First-principles data

| crystal | symmetry | theory | remark | formation energy [eV/atom] |
|---|---|---|---|---|
| CoI3 | R-3 | LDA | doubtful: it includes the strain energy of another functional's geometry | -0.5 |
| Ba8Pt3S | R-3m | mBEEF | doubtful: it includes the strain energy of another functional's geometry | -0.9 |
| Nb3SiN | Cmcm | r2SCAN | - | -0.9 |
| Ni3Fe | P63/mmc | HSE06 | doubtful: it includes the strain energy of another functional's geometry | -0.2 |
| Y2Rh2Zn | C2/c | r²SCAN+rVV10 | - | -0.8 |
| Al2InGa3As2Sb4 | C2 | r2SCAN | - | 0.1 |
| MgCd2S3 | Cmc2_1 | HSE06 | - | -1.1 |
| Pb6Sn4S6TeSe3 | Cm | r2SCAN | doubtful: it includes the strain energy of another functional's geometry | -0.5 |